Crystal	Symmetry	Case	Functional	Remark	Result
SrMg4Ga2	Cmmm	-	r2SCAN	-	formation energy from the elements -0.27 eV atom⁻¹
GaAl3N2As2	Pm	substitutional Si impurity at the Al site (site 1 of 3), 1 in 12	r2SCAN+D3(BJ)	-	density of electronic states g(E) within roughly 0.4 eV on either side of the Fermi level 0.087 states/eV per atom
CsLi2Sb	Pmmn	(100) surface, 14.3 Å film	LDA	doubtful: it includes the strain energy of another functional's geometry	surface formation energy 0.56 J/m²
TaTi3C4	Pm-3m	neutral C vacancy (next to 6 Ti), 32-atom cell	r2SCAN	-	mean outward relaxation of the nearest neighbours around the defect 0.112 Å; maximum atomic displacement in the host lattice 0.112 Å